Computed values

According to HISS, interstitial H near the interface of pseudomorphic Si0.5Ge0.5 on Si(001) (4.2 Å into the Si0.5Ge0.5 from interface 1, bonded to 2 Si at charge +1, bonded to 1 Si at charge -1) (remark: one site in one model; the same calculation in HSE06 missed its lab check) has a transition level above valence band of Si0.5Ge0.5 (+1/-1) of 0.49 eV.